DFT results

Compound  Symmetry  System  Method  Remark  Result
orthorhombic Ti2TaMoS8  Imm2  neutral vacancy on the S sublattice (site 1 of 4), 24-atom supercell, elemental reference states  TM  doubtful: it includes the strain energy of another functional's geometry  defect formation energy 3.39 eV
CoNiCu2  R-3m  (11-20) surface, 7.4 Å film  optB88-vdW  -  work function 4.44 eV
Y4Cd2MgZnAs4O4  I-42m  -  MS-PBEl  doubtful: it includes the strain energy of another functional's geometry  energy of mixing from Y2CdZnAs2O2 and Y2CdMgAs2O2 in the P-4m2 structure 1.806 meV/atom
CaZn2GaSi  -  (100)-oriented slab, ca. 8 Å thick, in the ordered crystal's own setting  r2SCAN  -  work function 4.00 eV
tetragonal WPd2Ag(110)  P4/mmm  d_slab = 3.9 Å  r2SCAN+D3(BJ)-ATM  -  density of states within about 0.2 eV of the Fermi level 0.686 states/eV per atom
trigonal Fe5Sn(10-10)  P-3m1  d_slab = 3.5 Å  HSE06  doubtful  spin polarisation near the Fermi level 18.25 %
monoclinic In2F3(010)  C2/m  d_slab = 8.6 Å  HSE06  -  electron affinity 3.30 eV
Y19ZrIn12  C2  -  r2SCAN  -  lattice constant a 13.63 Å; lattice constant b 12.23 Å; lattice constant c 12.01 Å
monoclinic Zr4Ir3Co  Pm  -  r2SCAN  -  density of states within about 0.4 eV of the Fermi level 0.631 states/eV per atom
monoclinic ordered HfPtSe2.5Te1.5  Pm  Sb substitutional on Se (site 3 of 5), substitution level 1/10  HSE06+D3(BJ)  doubtful: it includes the strain energy of another functional's geometry  substitution energy 1.82 eV
tetragonal La4PdZn(101)  P4/mcc  d_slab = 9.3 Å  vdW-DF2  -  density of states within about 0.2 eV of the Fermi level 1.393 states/eV per atom
tetragonal PdAu2In  I-4m2  -  OFR2  doubtful: it includes the strain energy of another functional's geometry  energy of formation -0.28 eV/atom
monoclinic In3Al2NP4(010)  Cm  d_slab = 3.9 Å  r2SCAN+rVV10  -  surface energy 0.78 J/m2
wurtzite zinc sulphide  P63mc  Cr substitutional on Zn, with 25% chromium  optB88-vdW  -  calculated gap between filled and empty levels 0.000 eV
cubic YAuAgAl(110)  F-43m  d_slab = 9.5 Å  optB88-vdW  doubtful: it includes the strain energy of another functional's geometry  surface energy 1.19 J/m2
trigonal Ru5Ni3(11-20)  P3m1  d_slab = 4.0 Å  r2SCAN  doubtful  surface energy 2.90 J/m2
MnPtCuAl  -  (110)-oriented slab, thickness ~11 Å, Cd replacing the outermost Al atoms  HSE06  -  calculated band gap 0.00 eV
orthorhombic CsCeCdSe3  Cmcm  -  PBEsol+SOC  doubtful: the moment doesn't fit the electron count, so bands are partly filled on this k-mesh  largest spin moment on one atom 0.913 μB; largest orbital moment on one atom, in size 0.719 μB
inverse Heusler Fe2CoGe  -  Mo substitutional on Co, substitution level 1/8  r2SCAN  -  density of states within about 0.4 eV of the Fermi level 0.631 states/eV per atom; spin polarisation near the Fermi level -28.55 %; net spin moment of the cell 46.29 μB; largest spin moment on one atom 2.922 μB
tetragonal ordered Ba2As0.5P0.5(101)  P4/mmm  d_slab = 17.6 Å  r2SCAN  -  surface energy 0.38 J/m2
tetragonal Nb8Au(100)  I4/mmm  d_slab = 4.8 Å  optB88-vdW  doubtful: it includes the strain energy of another functional's geometry  surface energy 2.76 J/m2
Ru2B3  P63/mmc  Y substituting for Ru, 25% Y  MS2  -  density of states within about 0.4 eV of the Fermi level 0.259 states/eV per atom
trigonal CoPt2Ni3(11-20)  P3m1  d_slab = 7.9 Å  PBEsol  -  surface energy 2.35 J/m2
rhombohedral Ti3Nb2Al2(10-11)  R-3m  d_slab = 7.6 Å  rev-vdW-DF2  -  density of states within about 0.2 eV of the Fermi level 1.357 states/eV per atom